Calculated properties

compound & space group & method & remark & result \\
\hline
ordered SnSe$_{1.5}$S$_{0.5}$ & C2 & PET-OMat-S+D3(BJ) (machine-learned potential) & doubtful: it relaxed to a cell whose proportions differ from the given one's by over 8% & Voigt–Reuss–Hill shear modulus 12.89 GPa; modulus of elasticity (Hill average) 31.62 GPa; maximum phonon frequency at Γ (simulation cell) 315.0 cm⁻¹; alloy formation enthalpy from the I-42d parent compounds SnSe$_2$ and SnS$_2$ 2.601 meV per atom; Poisson's ratio from the Hill-averaged bulk and shear moduli 0.226; speed of sound (longitudinal, polycrystalline) 2.737 km s⁻¹ \\
Li$_2$ZnSnS$_3$Se & P1 & PET-MAD-S 1.6 (machine-learned potential) & - & Voigt–Reuss–Hill shear modulus 19.98 GPa; modulus of elasticity (Hill average) 51.51 GPa; Poisson's ratio from the Hill-averaged bulk and shear moduli 0.289; speed of sound (longitudinal, polycrystalline) 4.390 km s⁻¹; v$_t$ (polycrystal) 2.392 km s⁻¹; Debye temperature from elastic constants 282.7 K \\
La$_2$HfZrO$_7$ & Cm & MACE-MPA-0 (machine-learned potential) & - & Voigt–Reuss–Hill shear modulus 24.00 GPa; modulus of elasticity (Hill average) 66.28 GPa; maximum phonon frequency at Γ (simulation cell) 704.0 cm⁻¹; alloy formation enthalpy from the C2/m parent compounds La$_2$Zr$_2$O$_7$ and La$_2$Hf$_2$O$_7$ -0.878 meV per atom; Poisson's ratio from the Hill-averaged bulk and shear moduli 0.381; speed of sound (longitudinal, polycrystalline) 4.817 km s⁻¹ \\
Cd$_3$Hg$_2$Zn$_2$Se$_7$ & R3m & Stillinger-Weber (force field) & - & Voigt–Reuss–Hill shear modulus 25.93 GPa; modulus of elasticity (Hill average) 67.50 GPa; second-order elastic constant C$_{11}$ 100.2 GPa; second-order elastic constant C$_{12}$ 40.77 GPa; second-order elastic constant C$_{13}$ 34.58 GPa; second-order elastic constant C$_{33}$ 91.30 GPa \\
Zn2AsBr & I-42d, #122 & PET-MAD-S 1.6 (machine-learned potential) & - & Voigt–Reuss–Hill shear modulus 17.50 GPa; modulus of elasticity (Hill average) 46.03 GPa; second-order elastic constant C$_{11}$ 53.77 GPa; second-order elastic constant C$_{12}$ 33.63 GPa; second-order elastic constant C$_{13}$ 32.85 GPa; second-order elastic constant C$_{33}$ 69.30 GPa \\
Ag$_4$SiGeTe$_6$ & Cm & MACE-MPA-0 (machine-learned potential) & - & Voigt–Reuss–Hill shear modulus 8.52 GPa; modulus of elasticity (Hill average) 23.51 GPa; Poisson's ratio from the Hill-averaged bulk and shear moduli 0.381; speed of sound (longitudinal, polycrystalline) 2.813 km s⁻¹; v$_t$ (polycrystal) 1.235 km s⁻¹; Debye temperature from elastic constants 130.5 K \\
Sr$_2$Ca$_2$Mg$_2$Sb$_3$As & Cm & MACE-MPA-0 (machine-learned potential) & - & Voigt–Reuss–Hill shear modulus 22.18 GPa; modulus of elasticity (Hill average) 54.97 GPa; maximum phonon frequency at Γ (simulation cell) 240.3 cm⁻¹; Poisson's ratio from the Hill-averaged bulk and shear moduli 0.239; speed of sound (longitudinal, polycrystalline) 4.005 km s⁻¹; v$_t$ (polycrystal) 2.344 km s⁻¹ \\
GaAl3InBAs6 & Cm & DFT-PBEsol & - & Voigt–Reuss–Hill shear modulus 39.28 GPa; modulus of elasticity (Hill average) 99.80 GPa; maximum phonon frequency at Γ (simulation cell) 572.4 cm⁻¹; alloy formation enthalpy from the Cm parent compounds GaAl$_4$BAs$_6$ and GaIn$_4$BAs$_6$ 17.01 meV per atom; Poisson's ratio from the Hill-averaged bulk and shear moduli 0.271; Vickers hardness predicted by an empirical model 5.931 GPa \\